Computed values

Hg$_{2}$Zn$_{3}$Se$_{4}$Te (Cm), Al dopant on a Hg site (site 2 of 2), site fraction 1/6 by r²SCAN => lattice constant a 7.255 Å, lattice constant b 4.184 Å, lattice constant c 17.52 Å, mean distance from the doped site to its 4 nearest neighbours 2.412 Å, change in volume per atom -0.775 %
Sn$_{2}$GeSi$_{2}$ (P1), P dopant on a Sn site (site 2 of 4), site fraction 1/12 by r²SCAN => lattice constant a 4.169 Å, lattice constant b 5.911 Å, lattice constant c 11.00 Å, mean distance from the doped site to its 4 nearest neighbours 2.521 Å, change in volume per atom -1.452 %
Bi8Te3 (R-3m), Sn substituting for Bi (site 1 of 4), 4.17% Sn by rVV10 => lattice constant a 4.561 Å, lattice constant c 66.44 Å, mean distance from the doped site to its 6 nearest neighbours 3.304 Å, change in volume per atom -0.971 %
post-perovskite MgGeO$_{3}$ (Cmcm) by HSE06 => lattice constant a 2.805 Å, lattice constant b 9.337 Å, lattice constant c 6.923 Å, density 5.309 g/cm³, mean distance to the nearest neighbour 1.924 Å, shortest distance between two atoms 1.896 Å [lab value: MgGeO3 (ilmenite, R-3): density = 4.97 g/cm³]
Ti$_{5}$In$_{2}$N$_{3}$ (R$\bar{3}$m), Pb dopant on an In site, site fraction 1/8 by r²SCAN => lattice constant a 3.065 Å, lattice constant c 49.30 Å, mean distance from the doped site to its 12 nearest neighbours 3.024 Å, change in volume per atom 0.337 %
Ag$_{7}$Al$_{3}$ (P$\bar{1}$) by PBEsol => lattice constant a 4.083 Å, lattice constant b 5.639 Å, lattice constant c 7.502 Å, density 8.599 g/cm³, mean distance to the nearest neighbour 2.764 Å, shortest distance between two atoms 2.737 Å
Mn3Fe2Ge3 (P63/mcm) by r²SCAN => lattice constant a 7.188 Å, lattice constant c 4.897 Å
PtIn$_{2}$ (I4/mcm) by r²SCAN => lattice constant a 6.642 Å, lattice constant c 5.562 Å, density 11.50 g/cm³, mean distance to the nearest neighbour 2.831 Å, shortest distance between two atoms 2.781 Å [lab value: PtIn2 (damiaoite, Fm-3m): density = 10.94 g/cm³ (given as specific gravity)]
Sr$_{2}$Ir$_{3}$Rh (R$\bar{3}$m), Eu dopant on a Sr site, site fraction 1/8 by PBEsol => lattice constant a 5.353 Å, lattice constant c 13.42 Å, mean distance from the doped site to its 16 nearest neighbours 3.145 Å, change in volume per atom -0.235 %
kawazulite (Bi$_{2}$Te$_{2}$Se), Br dopant on a Te site, site fraction 1/14 by r2SCAN+D3(BJ) => lattice constant a 4.345 Å, lattice constant c 30.36 Å, mean distance from the doped site to its 3 nearest neighbours 3.100 Å, change in volume per atom 0.335 %
A15 V$_{3}$Ge, Li dopant on a Ge site, site fraction 1/8 by r²SCAN => lattice constant a 4.737 Å, mean distance from the doped site to its 12 nearest neighbours 2.681 Å, change in volume per atom 0.041 %
diamond-cubic Ge, substitutional vanadium, site fraction 1/54 by r²SCAN => lattice constant a 5.682 Å, mean distance from the doped site to its 4 nearest neighbours 2.468 Å, change in volume per atom 0.412 %
cubic Laves phase LaFe$_{2}$ by r²SCAN => lattice constant a 7.556 Å
15R-SiC, Sn dopant on a Si site (site 3 of 5), site fraction 1/20 by r²SCAN => lattice constant a 3.102 Å, lattice constant c 38.09 Å, mean distance from the doped site to its 4 nearest neighbours 2.073 Å, change in volume per atom 2.447 %
NbNiAl$_{2}$ (I$\bar{4}$m2), Cd dopant on an Al site (site 2 of 2), dopant: Cd, 5.56% by r²SCAN => lattice constant a 3.804 Å, lattice constant c 8.108 Å, mean distance from the doped site to its 12 nearest neighbours 2.805 Å, change in volume per atom 0.971 %
InMnF$_{3}$ (Ama2) by HSE06 (remark: not the ground state) => lattice constant a 4.044 Å, lattice constant b 14.11 Å, lattice constant c 7.164 Å, density 3.684 g/cm³, mean distance to the nearest neighbour 2.064 Å, shortest distance between two atoms 1.981 Å
MoCrC (P3m1) by r²SCAN => lattice constant a 2.941 Å, lattice constant c 4.449 Å
Sc$_{4}$FeRh$_{3}$ (I4/mmm) by PBEsol => lattice constant a 4.465 Å, lattice constant c 12.62 Å, density 7.190 g/cm³, mean distance to the nearest neighbour 2.721 Å, shortest distance between two atoms 2.713 Å
Cd$_{3}$ZnTe$_{4}$ (Pm) by r²SCAN => lattice constant a 7.478 Å, lattice constant b 4.538 Å, lattice constant c 7.896 Å
thortveitite-type Sc$_{2}$Ge$_{2}$O$_{7}$ (C2/m), W dopant on a Sc site, site fraction 1/8 by HSE06 => lattice constant a 6.533 Å, lattice constant b 8.708 Å, lattice constant c 4.920 Å, mean distance from the doped site to its 6 nearest neighbours 2.120 Å, change in volume per atom -0.145 %
ScZrP$_{2}$ (P4/mmm), Sb dopant on a P site (next to 2 Sc and 4 Zr), site fraction 1/16 by r²SCAN => lattice constant a 3.780 Å, lattice constant c 5.320 Å, mean distance from the doped site to its 6 nearest neighbours 2.816 Å, change in volume per atom 2.228 %
Mg$_{3}$Pb$_{3}$P$_{2}$TeO$_{14}$ (P321), As dopant on a P site, site fraction 1/4 by r²SCAN => lattice constant a 8.450 Å, lattice constant c 5.235 Å, mean distance from the doped site to its 4 nearest neighbours 1.689 Å, change in volume per atom 0.931 %
PtNi$_{3}$Ge$_{2}$ (P4mm) by r²SCAN => lattice constant a 3.575 Å, lattice constant c 6.073 Å
B2 NiMn (Pm-3m), Cu substituting for Ni, 1 in 16 by PBEsol => lattice constant a 2.871 Å, mean distance from the doped site to its 8 nearest neighbours 2.496 Å, change in volume per atom 0.223 %